Q: What does r²SCAN+D3(BJ)-ATM give for post-perovskite CaSnO3 (+2% [100] uniaxial strain) (remark: without LO-TO splitting)?
A: The maximum zone-center phonon frequency (no LO-TO splitting) is 699 cm^-1.